First-principles data

[r2SCAN+rVV10//rev-vdW-DF2] reaction Ru(cymene)(tmm)(g) + 4 CH3CH2OH(g) → Ru(s) + 4 CH3CHO(g) + 7 C2H4(g), cymene: p-cymene, tmm: trimethylenemethane (remark: this method missed its lab check, putting depositions too far uphill): electronic reaction energy = 6.35 eV, reaction free energy with each gas at 1 bar (200 °C) = 0.67 eV, reaction free energy with each gas at 1 bar (300 °C) = -0.35 eV, reaction free energy with each gas at 1 bar (400 °C) = -1.36 eV
[B3LYP-D4/C-PCM with no outer waters] water-solvated [Zn(C5H7O2)(OH)(H2O)3] complex, octahedral, singlet, ligand bound by 2 carbonyl O; ligand, in any protonation state: acetylacetonate: highest harmonic wavenumber = 3840 cm-1
[r2SCAN on HSE06 geometries] 4H-SiC in P63mc, #186, titanium at an interstitial site, 4H polytype, charge +3, spin 1/2, about Cs symmetry, nucleus: Ti with 6 C at 1.96 to 2.42 Å and 6 Si at 2.23 to 2.54 Å, part of the defect and with the most spin (remark: transition-metal guests' couplings missed their lab check; a mean over unlike nuclei or directions; the orbital term is left out, and may be large; in a test radical the isotropic part was over 25% off the all-electron value): axial ⁴⁷Ti hyperfine coupling b (A∥ = a + 2b) = 8.06 MHz
[ωB97M-V/C-PCM//B3LYP-D4] aqueous-phase Si-O bond scission by HF in the SiGe oxide model cluster Si(OH)3-OGe(OH)3, 3 further explicit waters, etchant at 1 mol/L, associative path (remark: this method missed its lab check): Gibbs energy barrier at 25 °C (largest rise from the reactants or any minimum reached first) = 52.5 kJ/mol, log10 of the Eyring rate per bond in s⁻¹ (25 °C, 1 mol/L of etchant) = 3.6
[r2SCAN-D4//ωB97X-D3(BJ)] the gas-phase dissociative ionization e⁻ + NiF(acac) → NiF + acac⁺ (rearranged) + 2 e⁻, acac: acetylacetonato (remark: not checked against measurements; an electronic state is unsure): thermochemical threshold energy at 0 K = 12.95 eV
[transition-state theory on ωB97M-V//r2SCAN+rVV10] OH-terminated amorphous Al2O3 (7.2 OH nm⁻²), tricarbonyl(cycloheptatriene)molybdenum adsorbed on a full inhibitor layer of (dimethylamino)trimethylsilane (bound by SiMe3(NMe2) + H* → SiC3H9* + C2H7N; 2.7 per nm²), 1.11 nm² cell (remark: not checked against measurements; one patch of a glass that a learned potential made; the slab has a lower form; with estimated vibrations): Arrhenius activation energy of molecular desorption (250 °C) = 0.78 eV, log10 of the rate constant of molecular desorption in s⁻¹ (150 °C) = 8.7, log10 of the rate constant of molecular desorption in s⁻¹ (250 °C) = 10.5, log10 of the rate constant of molecular desorption in s⁻¹ (350 °C) = 11.6
[ωB97M(2)//PBE0-D3(BJ)] the gas-phase reaction HfBr2 → HfBr + Br (remark: not checked against measurements; spin-orbit coupling is treated only roughly): bond dissociation enthalpy at 298 K = 458.8 kJ/mol
[optB88-vdW//rev-vdW-DF2] surface reaction CH3CHCHCH2_ads → CH2CHCHCH2_ads + H_ads on single-crystal Rh(211) (remark: the same calculation in rev-vdW-DF2 missed its lab check): activation barrier from the adsorbed reactant = 0.32 eV
[PBE0-D3(BJ)/SMD//B3LYP-D4 with 12 explicit outer waters] WO2(OH)2(H2O)2 + C6H6O2 = WO(C6H4O2)(OH)2(H2O) + 2 H2O (aqueous), ligand, in any protonation state: catecholate (remark: not checked against measurements, and ωB97M-V/SMD's mean absolute error on binding constants is 1.8 log units): log10 of the equilibrium constant at 25 °C = 6.0
[rev-vdW-DF2] inward diffusion of F at the Si-terminated C54-TiSi2(111) surface, axes a < b < c, the most weakly bound atom of an adsorbed layer of 4.4 F atoms/nm² (3 per cell), with the others left on the surface, from its most stable site up to 2.15 Å deep to that 2.15 to 4.3 Å deep (remark: not checked against measurements; the clean surface is partly reconstructed; a lower route may have been missed): overall barrier (without zero-point energy) = 0.38 eV, zero-point correction to the barrier = -0.02 eV, rate prefactor (300 °C) = 6.5e+12 s⁻¹
[RPBE//rev-vdW-DF2] an adlayer of SiCl on Si-terminated HfSi(210) (axes b < c < a), 1.07 nm² cell (remark: not checked against measurements; lies above a mixture of thinner and denser layers in rev-vdW-DF2): mean formation energy per adsorbate (5.6 per nm², against SiH4(g), HCl(g) and H2(g)) = -0.71 eV
[r2SCAN with a full core hole] amorphous InGaZnO4 of low density (5.24 g/cm³), O atom (of a hydroxyl; neighbours Ga at 1.88 Å (which has 4 O), In at 2.15 Å (5 O); H at 0.966 Å; 0.97 Å from the defect) at interstitial H (charge +1; as a hydroxyl; nearest metals Ga at 2.4 Å, In at 2.6 Å, Zn at 3.2 Å, Zn at 3.4 Å and Ga at 3.8 Å), 1 eV broadening, energy scale calibrated to ZnO's measured peak (remark: not checked against measurements; a learned potential made the glass; the structure isn't a minimum in HSE06): peak cross-section of the O K-edge absorption (1st of 4 peaks) = 1.44 Mb, peak cross-section of the O K-edge absorption (2nd of 4 peaks) = 1.06 Mb, peak cross-section of the O K-edge absorption (3rd of 4 peaks) = 0.68 Mb, peak cross-section of the O K-edge absorption (4th of 4 peaks) = 0.55 Mb